Calculated properties

free-standing (101) slab of monoclinic (P21/c) HfO₂ with 8 cation layers, bare surfaces by r2SCAN+rVV10 (remark: not checked against measurements; the k-mesh can miss a band edge) → ionisation energy (mean of both faces) 6.42 eV, electron affinity (mean of both faces) 1.77 eV, calculated band gap (counting any surface states) 4.65 eV
free-standing (112) slab of tetragonal (P42/nmc) ZrO₂ with 8 cation layers, hkl for a 3.6 × 3.6 × 5.2 Å cell, ε_biax = +1.5%, bare by one-shot HSE06 on r2SCAN+rVV10 orbitals and geometries (remark: this method missed its lab check; it may have no barrier to the lower form; only metastable; the k-mesh can miss a band edge) → ionisation energy (from the bulk band edge, mean of both faces) 7.74 eV